Simulation summary

At the r2SCAN on HSE06 geometries level, Bi on Si's site next to Zn on Si's site in diamond cubic Si (Fd-3m) (charge 0, spin 1/2, about Cs symmetry, nucleus: Zn with 3 Si at 2.33 to 2.44 Å and 1 Bi at 2.66 Å, part of the defect, 2.44 Å from the atom with the most spin) (remark: probably depends on the cell's size) shows a quadrupole coupling constant of ⁶⁷Zn of -34.2 MHz and a Voronoi spin population of the atom of 0.094 electrons.